GW (G₀W₀@r2SCAN) gives NaAg2BiBrCl5 [P1] a theoretical band gap of 4.5 eV. DFT-r2SCAN gives TaRuNiCu [P-1] a theoretical band gap of 0.0 eV. optB86b-vdW+SOC predicts that La$_{2}$FeAlO$_{6}$ [I4/m] (ε$_{biax}$ = +3% in the (001) plane, all other strains zero) (remark: not the ground state) has a largest spin moment on one atom of 3.952 μB and a largest orbital moment on one atom, in size of 0.022 μB. r2SCAN+D4 gives wurtzite ZnO [P63mc] (+2.4% biaxial strain in the (10-10) plane, other dimensions held) an energy relative to the unstrained cell of 13.65 meV/atom and a mean in-plane stress, positive in tension of 7.407 GPa. PBEsol+SOC predicts that BaNiZnH$_{6}$ [P-6m2] has a density of states within about 0.2 eV of the Fermi level of 0.104 states/eV per atom. PET-OMAD-S (machine-learned potential) predicts that RbBaP [F-43m] has a lowest optical phonon at the zone centre (negative if imaginary) of 92.10 cm⁻¹. PET-OMAD-S (machine-learned potential) predicts that W$_{5}$Mo$_{4}$ [I4/mmm] (-1% (100) biaxial strain) has a lowest optical phonon at the zone centre (negative if imaginary) of 120.0 cm⁻¹. AM05 predicts that BaCdPt2Ga [I-4m2] has a theoretical band gap of 0.0 eV. r2SCAN+D3(BJ)-ATM predicts that Mg$_{3}$ScAg$_{4}$ [P4/mmm] has a volume of 18 Å³ per atom. DFT-r2SCAN gives NaLiHfF6 [P312] (remark: without LO-TO splitting) a highest zone-center phonon of 588 cm⁻¹. SevenNet-l3i5+D3(BJ) (machine-learned potential) gives AgSnI$_{3}$ [P1] (remark: doubtful: the cell is unstable against strain in DFT) a bulk modulus of 20 GPa. BLYP predicts that CdZn3O4 [P-4m2] has a volume of 14 Å³ per atom.